With DFT (PBEsol), we obtain for a neutral nitrogen-site vacancy in tetragonal N2TiZr (space group I41/amd) (32-atom cell) an electronic density of states near the Fermi level (within about 0.4 eV) of 0.415 states/eV per atom.
Calculations on cadmium substituting for vanadium in D022 Al3V (1 in 9) with N12 yield an electronic density of states near the Fermi level (within about 0.4 eV) of 0.385 states/eV per atom.